Cu2ZnZrSe4 in I-42m was studied in MN15, where its optical transition energy (median) equals 6.614 eV.
Within HSE06 hybrid DFT, Ag4 S2 Si1 Sn1 Te4 in Cm is found to have an optical transition energy (median) of 4.553 eV and a ΔE_mix vs. Cmc21 Ag2SnSTe2 and Cmc21 Ag2SiSTe2 of -3.303 meV per atom.
Within r2SCAN meta-GGA, Ge1 Os2 Si1 in P21 is found to have an optical transition energy (median) of 3.123 eV and a ΔE_mix vs. P213 OsGe and P213 OsSi of 12.85 meV per atom.
Within DFT (PBEsol), Ag2 Cs2 Mg1 S4 Zn1 in C222 is found to have an optical transition energy (median) of 5.588 eV and a ΔE_mix vs. Cmme CsMgAgS2 and Cmme CsZnAgS2 of -2.202 meV per atom.
Within DD-r2SCANH, Cr1 In1 O6 Sc1 in Fmm2 is found to have an optical transition energy (median) of 7.402 eV.
Within DFT (PBEsol), S1 Sn1 in P21/m is found to have an optical transition energy (median) of 2.401 eV.
Within HSE12+SOC, Ba1 S3 Si1 in C2/m is found to have an optical transition energy (median) of 8.224 eV.
Within DFT (PBEsol), Ba2 Ge1 N4 Si1 in I-4 is found to have an optical transition energy (median) of 6.473 eV and a ΔE_mix vs. I-42d BaSiN2 and I-42d BaGeN2 of 10.14 meV per atom.